Mg2Au5Zn in Pbam | r²SCAN | product of resistivity and electron mean free path along the least favourable axis: 12.0 ×10⁻¹⁶ Ω m²
CuNiCo4Se8 in F-43m | r²SCAN | real part ε$_{1}$ of the complex permittivity for 633 nm light: 4.3 | Im(ε) at 633 nm: 18
dysprosium orthoaluminate perovskite | r²SCAN | average volume of dysprosium atoms by Bader partitioning: 12.5 Å^3 | average volume of aluminum atoms by Bader partitioning: 3.1 Å^3 | average volume of oxygen atoms by Bader partitioning: 11.7 Å^3
PbTcI$_{6}$ in C2/m | r2SCAN+rVV10 | ΔE to next VB (same spin): 0.23 eV
RaOsF$_{6}$ in R-3m | r²SCAN | Os magnetic moment: 1.03 Bohr magnetons | F magnetic moment: 0.06 Bohr magnetons
Ba3Sr3Bi2N2 in P63/mmc | r2SCAN+rVV10 | convex hull distance ΔE$_{hull}$: 11 meV atom⁻¹ | energy of cohesion: 3.81 eV per atom | D$_{calc}$: 6.06 g/cc | ΔH$_{f}$ (incl. SOC): -1.074 eV per atom
WTe$_{3}$SeBr in P-1 | r2SCAN+rVV10 | ΔH$_{f}$: -0.3 eV per atom
SrRhGa$_{4}$ in Cmcm | r²SCAN | plasma frequency: 4.64 eV | Fermi-surface rms average of v$_{F}$: 6.35 ×10⁵ m/s | ρ$_{0}$ × λ: 15.4 ×10⁻¹⁶ Ω m² | smallest intraband plasma frequency: 3.84 eV | ω$_{p}$,max: 5.68 eV | ρλ along the most favorable axis: 10.2 ×10⁻¹⁶ Ω m²
La3Au2Ga3 in Cmcm | r²SCAN | La 5d orbital occupancy per atom: 2.1 | band center ε_5d − E$_{F}$ of occupied La states: -2.15 eV | La 4f orbital occupancy per atom: 0.2 | band center ε_4f − E$_{F}$ of occupied La states: -1.52 eV | Au 5d orbital occupancy per atom: 9.5 | band center ε_5d − E$_{F}$ of occupied Au states: -4.91 eV
Tl$_{3}$PaI$_{2}$Br$_{6}$ in C2/m | r2SCAN+rVV10 | ΔH$_{f}$: -1.1 eV per atom
CsNpAu$_{2}$Sb$_{2}$ in P-3m1 | r2SCAN+rVV10 | ΔH$_{f}$: -0.7 eV per atom
Tl$_{2}$CdSnO$_{6}$ in R3 | r²SCAN | ΔH$_{f}$: -1.2 eV per atom
BaPtZn$_{2}$Ga in Imm2 | r²SCAN | CIELAB lightness L*: 86 | color coordinate a*: -4 | CIE 1976 b* coordinate: 9 | CIE 1976 a,b chroma: 10
Cs$_{3}$NpSe$_{4}$ in Cmmm | r2SCAN+rVV10 | average volume of cesium atoms by Bader partitioning: 40.5 Å^3 | average volume of neptunium atoms by Bader partitioning: 20.6 Å^3 | average volume of selenium atoms by Bader partitioning: 40.4 Å^3
Ca$_{2}$UPuN$_{4}$ in P2/m | r²SCAN | U 6d orbital occupancy per atom: 1.9 | band center ε_6d − E$_{F}$ of occupied U states: -3.87 eV | U 5f orbital occupancy per atom: 2.6 | band center ε_5f − E$_{F}$ of occupied U states: -1.92 eV | Pu 6d orbital occupancy per atom: 1.6 | band center ε_6d − E$_{F}$ of occupied Pu states: -3.55 eV
Dy$_{3}$Zn$_{11}$ in Immm | r²SCAN | bulk modulus K: 86 GPa